Within LAK, the (110) surface of galena (PbS) (Fm-3m) (10.6 Å film) is found to have a VBM depth below vacuum of 4.5 eV. In experiments on PbS (Fm-3m), the ionisation energy is 5 eV (photoemission threshold).
A sheet of GeP was studied in HSE06@PBE, where its VBM depth below vacuum equals 6.1 eV.
Within PBE, the (11-20) surface of InBP2 (R3m) (7.3 Å film) is found to have a VBM depth below vacuum of 5.1 eV.
the GaAlSe₃(010) surface (Cc, no. 9) (10.3 Å thick) was studied in PBEsol, where its VBM depth below vacuum equals 6.0 eV.
the BaSrZr₂O₆(100) surface (I4̄2m, no. 121) (11.8 Å thick) was studied in PBE, where its VBM depth below vacuum equals 5.8 eV.
A Cd_Al center in a sheet of MgAl₂H₈ (1-in-8 replacement) was studied in PBE (remark: doubtful), where its VBM depth below vacuum equals 7.3 eV.
Within TPSS, the zinc-blende AlP(110) surface (9.6 Å thick) is found to have a VBM depth below vacuum of 5.8 eV.
Within PBEsol, the CsRbClI(112̄0) surface (R3m, no. 160) (5.1 Å thick) is found to have a VBM depth below vacuum of 5.4 eV.